Calculated properties

When KAg3Te2 (space group C2/m) is calculated with r²SCAN+rVV10, the net magnetization is 0.0 μ_B/atom.
We ran r2SCAN meta-GGA on MnCoPt (space group Cm) (remark: the magnetic order is undecided) and found that its net magnetization is 0.0 μ_B/atom.
When CMgPd (space group P3, No. 143) is calculated with r2SCAN meta-GGA (remark: the magnetic order is undecided), the net magnetization is 0.0 μ_B/atom.
We ran r²SCAN+U+rVV10 on FeRhO2(SO4) (space group P21/c) (remark: the magnetic order is undecided) and found that its net magnetization is 0.1 μ_B/atom.
We ran r2SCAN meta-GGA on Eu3Dy2Si3 (space group I4/mcm) (remark: 4f moments left out; the magnetic order is undecided) and found that its net magnetization is 1.2 μ_B/atom.
We ran r²SCAN+rVV10 on PtSiSb2 (space group Cmc21) and found that its net magnetization is 0.0 μ_B/atom.
We ran r2SCAN meta-GGA on Al8Fe7 (space group C222_1, No. 20) and found that its net magnetization is 1.1 μ_B/atom.
We ran r²SCAN+rVV10 on CdI2-type hafnium diselenide and found that its net magnetization is 0.0 μ_B/atom.
When CoHg2MgTe4 (space group I-42m, No. 121) is calculated with r²SCAN+rVV10, the net magnetization is 0.0 μ_B/atom.
When As3Fe2Ta (space group P-6m2, No. 187) is calculated with r²SCAN+rVV10, the net magnetization is 0.0 μ_B/atom.
When AuInTe2 (space group I-42m) is calculated with r2SCAN meta-GGA, the net magnetization is 0.0 μ_B/atom.
When TaV2C2 (space group P21/m) is calculated with r2SCAN meta-GGA, the net magnetization is 0.0 μ_B/atom.
When Al6O11Sr2 (space group Pnnm, No. 58) is calculated with r2SCAN meta-GGA, the net magnetization is 0.0 μ_B/atom.
When KLa5LiMoO18Tc4 (space group Pc, No. 7) is calculated with HSE06 hybrid DFT (remark: the magnetic order is undecided), the net magnetization is 0.1 μ_B/atom.
When AlMnSi (space group P4/nmm, No. 129) is calculated with r2SCAN meta-GGA, the net magnetization is 0.7 μ_B/atom.
When HfLa4N7NiTi (space group P4_2mc, No. 105) is calculated with DFT (PBEsol), the net magnetization is 0.0 μ_B/atom.